Computed values

According to GGA-PBEsol, Sc6Ru4CuAu (space group I4/mmm) has a calculated energy gap of 0.00 eV.
At the SOGGA level, Tl2RuCl2Br4 (space group C2/m) (-2.25% biaxial strain in the (010) plane, other dimensions held) shows an average DOS within approximately ±0.2 eV of the Fermi level of 0.536 states/eV per atom, a spin polarization ratio near the Fermi energy of -71.29 %, a max. atomic spin moment m$_{s}$ of 1.220 μB, an energy relative to the unstrained structure of 4.725 meV/atom and an average in-plane stress (tensile positive) of -1.254 GPa.
At the r²SCAN level, the Fe-Ni-Li compound FeNiLi$_{2}$ (space group P4mm) shows an average DOS within approximately ±0.2 eV of the Fermi level of 0.701 states/eV per atom, an average Fermi velocity of 3.783 10⁵ m/s, a spin polarization ratio near the Fermi energy of -58.40 % and a max. atomic spin moment m$_{s}$ of 2.838 μB.
According to r²SCAN+rVV10, W$_{2}$MoSe$_{6}$ (tungsten molybdenum selenide) (space group P-6m2) has a mean atomic volume of 21.4 Å³/atom.
At the r²SCAN level, the Au-Ag-Pb compound Au$_{8}$AgPb$_{2}$ (space group C2/m) shows a calculated energy gap of 0.00 eV.
At the PBEsol+D3 level, SbSeBr (space group P3m1) shows a calculated direct band gap of 0.977 eV.
According to LAK, Fe$_{3}$NiSi$_{4}$ (iron nickel silicide) (space group R3) (external pressure of 2.5 GPa) has a mean atomic volume of 11.0 Å³/atom.
According to vdW-DF2, InAuAs$_{2}$ (indium gold arsenide) (space group C2/m) (biaxially strained by +0.8% in the (001) plane) has a calculated energy gap of 0.00 eV.